Simulation summary

[HSE06 on r²SCAN+rVV10 geometries] P42/nmc tetragonal ZrO₂, La on 6.25% of cation sites, compensating O vacancies on 1.56% of O sites, film constrained in plane to the (111) net of the polar phase, biaxially strained by 0%, own lowest-energy orientation, alloy modeled by one Zr₃₀La₂O₆₃ SQS (remark: not checked against measurements): theoretical energy band gap (counting any defect levels) = 5.51 eV
[HSE06 on r²SCAN+rVV10 geometries] wurtzite-type ZnO with cadmium substituted on 25% of the cation sites, 0 GPa, Zn₃₆Cd₁₂O₄₈ quasirandom supercell, single configuration (remark: this method missed its lab check): theoretical energy band gap (counting any defect levels) = 2.00 eV
[r²SCAN+rVV10] 180° domain wall parallel to (112̄0) in AlP (wurtzite, P6_3mc), armchair inversion domain boundary, +3% biaxial strain perpendicular to the c axis (remark: not checked against measurements; small changes of the gap are unreliable): theoretical energy band gap (of a single domain, on the supercell's k-mesh) = 2.21 eV, theoretical energy band gap (with the walls, on the supercell's k-mesh) = 2.12 eV, ΔE_VBM relative to a single domain = 0.07 eV, conduction-band edge shift relative to a single domain = -0.02 eV
[PBEsol] polar orthorhombic (Pca21) Hf₀.₅Zr₀.₅O₂ with Y on 3.12% of the cation sites and H on 1.56% of the anion sites, 0 GPa, Zr₁₆Hf₁₅YO₆₃H quasirandom supercell, single configuration (remark: not checked against measurements): theoretical energy band gap (counting any defect levels) = 4.00 eV
[HSE06 on r²SCAN+rVV10 geometries] Sc-substituted GaN in the layered hexagonal phase, kept flat, with Sc at 41.7% cation-site occupancy, in-plane lattice fixed to that of wurtzite (0001) at -3% biaxial strain, one Ga₂₈Sc₂₀N₄₈ special quasirandom structure (remark: this method missed its lab check): theoretical energy band gap (counting any defect levels) = 3.42 eV
[r2SCAN] P42/nmc tetragonal Hf₀.₅Zr₀.₅O₂, Mg on 3.12% of cation sites, compensating O vacancies on 1.56% of O sites, 0 GPa, Zr₁₆Hf₁₅MgO₆₃ quasirandom supercell, single configuration (remark: not checked against measurements): theoretical energy band gap (counting any defect levels) = 4.64 eV
[r²SCAN+rVV10] 180° domain wall parallel to (101̄0) in BeO (wurtzite, P6_3mc), IDB* boundary on {10-10}, +4% equibiaxial strain ⊥ c (remark: not checked against measurements; small changes of the gap are unreliable): theoretical energy band gap (of a single domain, on the supercell's k-mesh) = 7.67 eV, theoretical energy band gap (with the walls, on the supercell's k-mesh) = 7.58 eV, ΔE_VBM relative to a single domain = 0.05 eV, conduction-band edge shift relative to a single domain = -0.04 eV
[r2SCAN] vacancy-compensated Al-doped HfO₂ (monoclinic, P21/c) with 6.25% Al on cation sites and 1.56% vacancies on O sites, film constrained in plane to the (111) net of the polar phase, biaxially strained by -1%, own lowest-energy orientation, alloy modeled by one Hf₃₀Al₂O₆₃ SQS (remark: not checked against measurements; the monoclinic phase is strongly distorted): theoretical energy band gap (counting any defect levels) = 4.85 eV
[HSE06 on r²SCAN+rVV10 geometries] wurtzite AlN with Mg on 12.5% of the cation sites and Sn on 12.5% of the cation sites, stress-free, one quasi-random Al36Mg6Sn6N48 cell, lowest unconstrained path found for polarization reversal in 48 formula units: theoretical energy band gap (at the transition state) = 2.80 eV
[HSE06] Al₀.₆₇Sc₀.₃₃N in the wurtzite structure with 2.08% of its cations and 2.08% of its nitrogen atoms removed to form compensating vacancies, 0 GPa, Al₃₁Sc₁₆N₄₇ quasirandom supercell, single configuration (remark: this method missed its lab check): theoretical energy band gap (counting any defect levels) = 2.51 eV
[PBEsol] monoclinic HfO₂, space group P21/c, in-plane cell vectors of the polar phase's (001) plane scaled by +3% biaxial strain, own orientation of lowest energy (remark: not checked against measurements): theoretical energy band gap = 3.99 eV
[HSE06 on r²SCAN+rVV10 geometries] tetragonal (P42/nmc) Hf0.5Zr0.5O2 with Al on 12.5% of the cation sites and F on 6.25% of the anion sites, stress-free, one quasi-random Hf14Zr14Al4O60F4 cell (remark: not checked against measurements; the tetragonal cell is distorted, and is tetragonal only on average): theoretical energy band gap (counting any defect levels) = 5.74 eV
[HSE06] o-Hf₀.₅Zr₀.₅O₂ (Pca2₁, polar) with 1.56% of O sites vacant and uncompensated, 0 GPa, Hf₁₆Zr₁₆O₆₃ quasirandom supercell, single configuration (remark: not checked against measurements): theoretical energy band gap (counting any defect levels) = 2.39 eV
[LDA] polar orthorhombic (Pca21) ZrO2, clamped to the polar phase's (001) plane at +3% biaxial strain, in its own lowest orientation (remark: not checked against measurements): theoretical energy band gap = 3.70 eV
[r²SCAN+rVV10] calcium- and zirconium-codoped wurtzite AlN, with 4.17% and 4.17% of cation sites occupied, respectively, 0 GPa, Al₄₄Ca₂Zr₂N₄₈ quasirandom supercell, single configuration (remark: the same calculation in HSE06 missed its lab check): theoretical energy band gap (counting any defect levels) = 3.83 eV
[HSE06 on r²SCAN+rVV10 geometries] P42/nmc tetragonal HfO₂, Gd on 6.25% of cation sites, compensating O vacancies on 1.56% of O sites, film constrained in plane to the (001) net of the polar phase, biaxially strained by -3%, own lowest-energy orientation, alloy modeled by one Hf₃₀Gd₂O₆₃ SQS (remark: not checked against measurements; 4f levels left out): theoretical energy band gap (counting any defect levels) = 5.77 eV
[LDA] zinc- and hafnium-codoped wurtzite GaN, with 16.7% and 16.7% of cation sites occupied, respectively, (0001) layer biaxially strained by -2%, one Ga₃₂Zn₈Hf₈N₄₈ quasirandom cell, no configurational averaging (remark: the same calculation in HSE06 missed its lab check): theoretical energy band gap (counting any defect levels) = 1.45 eV
[r2SCAN] polar orthorhombic HfO₂ (space group 29) with cation-site Ba at 3.12% and compensating O vacancies on 1.56% of the O sublattice, film constrained in plane to the (001) net of the polar phase, biaxially strained by 0%, own lowest-energy orientation, alloy modeled by one Hf₃₁BaO₆₃ SQS (remark: not checked against measurements): theoretical energy band gap (counting any defect levels) = 4.52 eV
[HSE06 on r²SCAN+rVV10 geometries] Ti-substituted Pca2₁ HfO₂, 6.25% of cation sites, (001) layer biaxially strained by -2%, one Hf₃₀Ti₂O₆₄ quasirandom cell, no configurational averaging (remark: not checked against measurements): theoretical energy band gap (counting any defect levels) = 4.71 eV
[r²SCAN+rVV10] 5-layer stack of InSe in AbbA BccB CaaC AbbA BccB stacking, stacking listed bottom to top, anions in uppercase (remark: not checked against measurements): theoretical energy band gap = 1.09 eV
[HSE06 on r²SCAN+rVV10 geometries] polar orthorhombic ZrO₂ (space group 29) with cation-site Dy at 6.25% and compensating O vacancies on 1.56% of the O sublattice, all stresses relaxed to zero, one SQS model Zr₃₀Dy₂O₆₃, homogeneous (not domain-wall) switching with polar and spacer layers swapped (remark: 4f levels left out): theoretical energy band gap (at the transition state) = 5.10 eV
[HSE06 on r²SCAN+rVV10 geometries] Si:ZrO₂, monoclinic P21/c, with Si on 6.25% of cation sites and uncompensated V_O on 1.56% of O sites, 0 GPa, Zr₃₀Si₂O₆₃ quasirandom supercell, single configuration (remark: not checked against measurements): theoretical energy band gap (counting any defect levels) = 3.37 eV
[HSE06 on r²SCAN+rVV10 geometries] Ce-substituted Pca2₁ ZrO₂, 18.8% of cation sites, 0 GPa, Zr₂₆Ce₆O₆₄ quasirandom supercell, single configuration (remark: not checked against measurements): theoretical energy band gap (counting any defect levels) = 3.79 eV
[HSE06 on r²SCAN+rVV10 geometries] wurtzite-type GaN with gadolinium substituted on 33.3% of the cation sites, (0001) layer biaxially strained by -2%, one Ga₃₂Gd₁₆N₄₈ quasirandom cell, no configurational averaging (remark: this method missed its lab check; 4f levels left out): theoretical energy band gap (counting any defect levels) = 2.94 eV